DFT results

Formula  System  Functional  Remark  BE(Zr 3d5/2) relative to E_vac of the surface prior to adsorption (single-line experimental calibration) [eV]
pristine monoclinic ZrO2(-111)  surface Zr atom (bonded to 5 O, and to O of the adsorbate; 1.0 Å below the adsorbate-free surface's top heavy atom) beside intact adsorbed acetone, coverage 0.75 × 10¹⁴ cm⁻²  PBEsol ΔSCF on r2SCAN+rVV10 geometries  its lab check passed, but had no case like this; its calibration, in a metal, may not carry over; a bond of the surface opens; less sure for a transition metal in a compound  186.16